r²SCAN predicts that Hf3Ga (space group Pm-3m) has a density of 12.71 g/cm^3, an atomization energy per atom of 5.74 eV atom⁻¹ and a DOS at E$_{F}$ of 0.726 per eV per atom.
r2SCAN+rVV10 predicts that cubic Si(110) on top of cubic LaAlO$_{3}$(110), coincidence cell 2 has an ideal work of separation (W$_{sep}$) of 1.70 J m⁻², a closest atomic contact across the interface of 1.70 Å and an interface dipole potential of 2.29 eV.
r2SCAN+rVV10 predicts that cubic Ba$_{3}$SnO(100) on top of CaCu5-type ThIr$_{5}$(10$\bar{1}$0) has an ideal work of separation (W$_{sep}$) of 2.37 J m⁻², a closest atomic contact across the interface of 2.95 Å and a contact potential difference Φ(Ba$_{3}$SnO) − Φ(ThIr$_{5}$) of -3.00 eV.
r2SCAN+rVV10 gives rhombohedral LiNbO$_{3}$(11$\bar{2}$0) on top of tetragonal GeO$_{2}$(100) an ideal work of separation (W$_{sep}$) of 2.38 J m⁻², a closest atomic contact across the interface of 1.86 Å and an interface dipole potential of -2.19 eV.